{"formula": "Ti2V3Al2", "sg": "C2/m", "xc": "r2SCAN", "Bader partial charge averaged over Ti sites [e]": 0.84, "Bader partial charge averaged over V sites [e]": -0.18, "Bader partial charge averaged over Al sites [e]": -0.58}
{"formula": "InTiMoO6", "sg": "P42nm", "xc": "r2SCAN+U", "Bader partial charge averaged over In sites [e]": 2.03, "Bader partial charge averaged over Ti sites [e]": 2.43, "Bader partial charge averaged over Mo sites [e]": 2.70, "Bader partial charge averaged over O sites [e]": -1.19}
{"formula": "MnRhAs", "sg": "P-62m", "xc": "r2SCAN", "Bader partial charge averaged over Mn sites [e]": 0.97, "Bader partial charge averaged over Rh sites [e]": -0.44, "Bader partial charge averaged over As sites [e]": -0.52}
{"formula": "CuAu5Zn8", "sg": "I-4", "xc": "r2SCAN", "Bader partial charge averaged over Cu sites [e]": -0.33, "Bader partial charge averaged over Au sites [e]": -0.67, "Bader partial charge averaged over Zn sites [e]": 0.46}
{"formula": "Fr8CmO6", "sg": "P-1", "xc": "r2SCAN+rVV10", "Bader partial charge averaged over Fr sites [e]": 0.74, "Bader partial charge averaged over Cm sites [e]": 2.21, "Bader partial charge averaged over O sites [e]": -1.35}
{"formula": "Ti6Pd5Pt", "sg": "Cmmm", "xc": "r2SCAN", "Bader partial charge averaged over Ti sites [e]": 1.29, "Bader partial charge averaged over Pd sites [e]": -1.21, "Bader partial charge averaged over Pt sites [e]": -1.70}
{"formula": "La2RhAg2", "sg": "C2/m", "xc": "r2SCAN", "Bader partial charge averaged over La sites [e]": 1.37, "Bader partial charge averaged over Rh sites [e]": -1.13, "Bader partial charge averaged over Ag sites [e]": -0.81}
{"formula": "La4Co3O9", "sg": "Pnma", "xc": "r2SCAN+U", "Bader partial charge averaged over La sites [e]": 2.11, "Bader partial charge averaged over Co sites [e]": 1.30, "Bader partial charge averaged over O sites [e]": -1.37}
{"formula": "Y4CSe", "sg": "P2/m", "xc": "r2SCAN", "Bader partial charge averaged over Y sites [e]": 1.10, "Bader partial charge averaged over C sites [e]": -2.50, "Bader partial charge averaged over Se sites [e]": -1.75}
{"formula": "CoTe2", "sg": "P63mc", "xc": "r2SCAN+rVV10", "Bader partial charge averaged over Co sites [e]": 0.09, "Bader partial charge averaged over Te sites [e]": -0.04}
{"formula": "Bi8Te9", "sg": "R-3m", "xc": "r2SCAN+rVV10", "Bader partial charge averaged over Bi sites [e]": 0.59, "Bader partial charge averaged over Te sites [e]": -0.52}
{"formula": "SrPd2In", "sg": "R-3m", "xc": "r2SCAN", "Bader partial charge averaged over Sr sites [e]": 1.40, "Bader partial charge averaged over Pd sites [e]": -0.84, "Bader partial charge averaged over In sites [e]": 0.27}
{"formula": "C10H8Br4N2Pt", "sg": "Pc", "xc": "r2SCAN+rVV10", "Bader partial charge averaged over N sites [e]": -1.25, "Bader partial charge averaged over H sites [e]": 0.13, "Bader partial charge averaged over Pt sites [e]": 0.91, "Bader partial charge averaged over C sites [e]": 0.20, "Bader partial charge averaged over Br sites [e]": -0.36}
{"formula": "Sc2Ni4P3", "sg": "P-62m", "xc": "r2SCAN", "Bader partial charge averaged over Sc sites [e]": 1.62, "Bader partial charge averaged over Ni sites [e]": -0.09, "Bader partial charge averaged over P sites [e]": -0.95}
{"formula": "CuAg3Zn12", "sg": "P4/mmm", "xc": "r2SCAN", "Bader partial charge averaged over Cu sites [e]": -0.19, "Bader partial charge averaged over Ag sites [e]": -0.37, "Bader partial charge averaged over Zn sites [e]": 0.11}
{"formula": "LaPaS3", "sg": "Pnma", "xc": "r2SCAN", "Bader partial charge averaged over La sites [e]": 1.81, "Bader partial charge averaged over Pa sites [e]": 2.02, "Bader partial charge averaged over S sites [e]": -1.28}